Simulation summary

zinc-blende InP [F-43m], Be on In's site next to Sn on In's site, charge 0, Cs symmetry, atom: the defect's Be, with 4 P as neighbours / r²SCAN / highest local vibrational mode (LVM) frequency with only this atom allowed to move 428 cm⁻¹ / single-atom vibrational frequency along the axis of intermediate stiffness with all other atoms frozen 418 cm⁻¹ / lowest principal Einstein frequency of the atom with the rest of the lattice held fixed 378 cm⁻¹